the gas-phase dissociative electron attachment e⁻ + B(OMe) → B⁻ + OCH3; ωB97M-V//ωB97X-D3(BJ) (remark: not checked against measurements); minimum energy thermochemically required for the reaction at 0 K: 5.99 eV
HfNi₄P₂ (P4₂/mnm), r2SCAN structure; r2SCAN with spin–orbit coupling + Boltzmann transport with a constant mean free path (remark: not checked against measurements); transverse orbital magnetoresistance Δρ/ρ at Bλ = 100 T nm (averaged over three axes): 2.5 %; transverse orbital magnetoresistance Δρ/ρ at Bλ = 1000 T nm (averaged over three axes): 58 %; longitudinal Lorentz-force magnetoresistance Δρ/ρ_0 (three-axis mean, B × mean free path = 100 T nm): 0.50 %; longitudinal Lorentz-force magnetoresistance Δρ/ρ_0 (three-axis mean, B × mean free path = 1000 T nm): 8.9 %
bare (110)-oriented molybdenum surface, ordered monolayer of the carboxylic acid C7H6O2 (R-COOH → RCOO* + ½ H2, R = phenyl); r2SCAN+rVV10 on rev-vdW-DF2 geometries (remark: not checked against measurements; a small difference, which magnifies errors; at one density or more, a carboxylate has bent over, and binds through its carbon too); ΔE_rxn per additional molecule for a coverage change from 3.58 to 4.09 nm⁻² (exothermic if negative): -2.1 eV; ΔE_rxn per additional molecule for a coverage change from 4.09 to 4.77 nm⁻² (exothermic if negative): -2.2 eV
zinc-blende Ge₀.₅Si₀.₅, Cr at the Si position (Cr_Si), ordered model, neutral, 2 unpaired electrons, 1e20 defects/cm³; HSE06 (partly with r2SCAN force constants) + T-matrix and Boltzmann transport (remark: the same calculation in r2SCAN missed its lab check; leaves out scattering by the defect's spin or reorientation; from a small supercell, whose images affect the defect strongly; the real, disordered material conducts heat much less well); phonon heat conductivity at a temperature of 200 K: 64.1 W m-1 K-1; phonon heat conductivity at a temperature of 400 K: 37.9 W m-1 K-1; phonon heat conductivity at a temperature of 600 K: 28.7 W m-1 K-1